Calculated properties

According to optB88-vdW, WMo3Te8 [Imm2] (remark: doubtful) has an electron band mass of 0.50 mₑ.
According to r2SCAN meta-GGA, LuInTa2O8 [P2, monoclinic] (under biaxial strain of +1.5% in the (001) plane) has an electron band mass of 1.92 mₑ.
According to DFT (PBE), Cd4SSe2Te [Pm, monoclinic] (remark: doubtful: the gap is so narrow that the bands may be inverted) has an electron band mass of 0.06 mₑ.
According to PBE+D3(BJ), Mg3SeTe2 [P3m1, trigonal] has an electron band mass of 0.20 mₑ.
At the PW91+U level, W3MoO12 [P4, tetragonal] (under biaxial strain of -2% in the (001) plane) (remark: doubtful) shows an electron band mass of 0.30 mₑ.
At the DFT (PBEsol) level, LuYAl2O6 [Pmma, orthorhombic] (Pmma configuration, 67% heteroatomic pairs) shows an electron band mass of 0.76 mₑ.
At the DFT (PBE) level, CaSnSe2 [R-3m] (+1.5% biaxial strain in the (11-20) plane) shows an electron band mass of 0.20 mₑ.
According to DFT (PBE), LiAlTi2O6 [Pmm2] (at 9 GPa) (remark: doubtful) has an electron band mass of 3.84 mₑ.
According to vdW-DF-cx, GeSi3O8 [Pmmm, orthorhombic] (under biaxial strain of +2.4% in the (001) plane) has an electron band mass of 0.36 mₑ.
At the DFT (PBE) level, rubidium hexafluorohafnate(IV) [P-3m1, trigonal] shows an electron band mass of 0.54 mₑ.
According to PBEsol+D3(BJ), cesium strontium chloride [Cmcm, orthorhombic] (under biaxial strain of +1.5% in the (100) plane) (remark: doubtful: it relaxed to a cell whose proportions differ from the given one's by over 8%) has an electron band mass of 0.67 mₑ.
At the PBE+D4 level, MgCdZn2O4 [Cm, monoclinic] (under biaxial strain of +1% in the (001) plane) shows an electron band mass of 0.15 mₑ.
At the DFT (PBE) level, Rb4ZrSe4 [P-43m, cubic] (+2% (110) biaxial strain, out-of-plane dimension fixed) shows an electron band mass of 0.46 mₑ.
According to GLLB-SC, ferroelectric lithium metatantalate (under biaxial strain of -2.4% in the (0001) plane) (remark: doubtful) has an electron band mass of 1.30 mₑ.
At the DFT-LDA level, Sr2ScTaO6 [P4/mmm] (+5.4% shear strain between [110] and [001]) (remark: doubtful) shows an electron band mass of 0.40 mₑ.
At the DFT (PBE) level, hafnium titanate [Pc, monoclinic] (under biaxial strain of +0.5% in the (001) plane) shows an electron band mass of 2.19 mₑ.
At the DFT (PBE) level, Ca3AsPO8 [R3m, rhombohedral] ([11-20] axis strained uniaxially by +3%) shows an electron band mass of 0.52 mₑ.
At the DFT (PBE) level, BaSrZrPbO6 [F-43m, cubic] shows an electron band mass of 0.38 mₑ.
At the rev-vdW-DF2 level, lead zirconate titanate 50/50 [P4mm, tetragonal] (-3% (100) biaxial strain, out-of-plane dimension fixed) (remark: doubtful) shows an electron band mass of 0.44 mₑ.
According to DFT (PBEsol), Hf3ZrO8 [Pmm2] (+1% uniaxial strain along [001], other dimensions held) has an electron band mass of 0.96 mₑ.
According to mBJ, RbAlSiO4 [P6_3, hexagonal] has an electron band mass of 0.53 mₑ.
At the DFT (PBE) level, LiBeAs [P4/nmm, tetragonal] (+2% axial strain along [100] at fixed cross-section) shows an electron band mass of 0.32 mₑ.
At the DFT (PBEsol) level, Na3Li2F5 [R-3m, rhombohedral] (+4.5% axial strain along [0001] at fixed cross-section) shows an electron band mass of 0.67 mₑ.
At the optB86b-vdW level, GaB3N2P2 [Pmm2] (at 8 GPa) shows an electron band mass of 0.42 mₑ.